Simulation summary

* As2 Pd7 Sn1 Te2 (I4/mmm, no. 139): DFT-r2SCAN ε_1 at 633 nm -13, absorptive part ε_2 of the complex permittivity for 633 nm light 23
* Sc3S (Cmcm): DFT-r2SCAN ε_1 at 633 nm 0.35, absorptive part ε_2 of the complex permittivity for 633 nm light 15